In the lab, Fe3O4 (Fd-3m) shows an ordered moment of 3.6 μB (single crystal, for Fe, 298 K, B (octahedral) site, possibly 1.2% Ti, room temperature uncertain). When Fe3O4 [Amm2, no. 38] is calculated with r²SCAN, the D(E) averaged from about 0.4 eV below to about 0.4 eV above E_F is 0.297 states/eV per atom and the largest atomic spin magnetic moment is 3.804 μB.